Task: estimate the HSE06 result for a (1 0 1)-oriented tetragonal Mn2Co4Ga2C surface [No. 139] (slab thickness = 16.8 Å).
Answer: maximum local spin moment 3.503 Bohr magnetons

Task: estimate the HSE06+D3 result for an isolated sheet of orthorhombic ZrGeSSe3 [No. 36] (2-layer).
Answer: IP 5.4 eV

Task: estimate the BEEF-vdW result for a Co-on-Ga substitution in MAX-phase Ti2GaC (site fraction 1/8).
Answer: mean density of states in a window of roughly ±0.4 eV centred on EF 0.533 states/eV per atom, spin polarization around the Fermi energy -5.60 %, total spin magnetic moment of the cell 0.267 Bohr magnetons and maximum local spin moment 1.051 Bohr magnetons

Q: What does r2SCAN+rVV10 give for a (10-10)-oriented trigonal KFeMo2O8 surface [No. 164] (slab thickness = 4.9 Å)?
A: The IP is 5.7 eV.

Task: estimate the rev-vdW-DF2 result for trigonal ZrW2Te6 [No. 162].
Answer: mean density of states in a window of roughly ±0.4 eV centred on EF 0.564 states/eV per atom

Q: What does r2SCAN give for a (0 0 1)-oriented tetragonal ordered Hf0.5Ti0.5N surface [No. 141] (slab thickness = 6.5 Å)?
A: The surface energy is 1.6 J m⁻².

Q: What does r2SCAN give for a neutral Mg vacancy defect in monoclinic BaMg4In8 [No. 12] (26-atom cell, chemical potentials of the pure elements) (remark: doubtful)?
A: The formation energy is 0.5 eV.

Task: estimate the PBEsol result for the (10-10) surface of Y2ZrN3 [P-3m1] (5.8 Å film).
Answer: surface energy 2.4 J m⁻²

Task: estimate the HSE06 result for a (1 0 0)-oriented tetragonal Rh3Cu surface [No. 139] (slab thickness = 7.5 Å).
Answer: calculated bandgap energy 0.0 eV

Q: What does rev-vdW-DF2 give for HfZrNi4 [F-43m]?
A: The mean density of states in a window of roughly ±0.4 eV centred on EF is 0.946 states/eV per atom.

Q: What does HSE06 give for Pd3PtCu4 [Im-3m] (remark: doubtful: the average over energy may be far from the value at the Fermi level itself, and can even change the other way)?
A: The mean density of states in a window of roughly ±0.4 eV centred on EF is 0.615 states/eV per atom.

Task: estimate the DD-r2SCANH result for a Sn-on-As substitution in monoclinic SrZrAs2O8 [No. 12] (site fraction 1/6).
Answer: calculated energy of the lowest unoccupied state relative to the highest occupied state 4.697 eV, total spin magnetic moment of the cell 1 Bohr magnetons and maximum local spin moment 0.819 Bohr magnetons